First-principles data

With r2SCAN meta-GGA, we obtain for interstitial H adjacent to interstitial H (H_i–H_i) in rhombohedral LaAlO3 (charge +2, Ci symmetry) a 2nd smallest bond length r(H–O) at the defect centre of 0.976 Å, a hydrogen–acceptor distance d(H···O) for the other of the defect's two H atoms and the nearest acceptor it points towards of 1.83 Å, a shortest H–O bond length at the defect of 0.976 Å, a d(H···O) to the closest acceptor faced by one of the two H atoms in the defect of 1.827 Å and a net spin magnetic moment of 0 Bohr magnetons.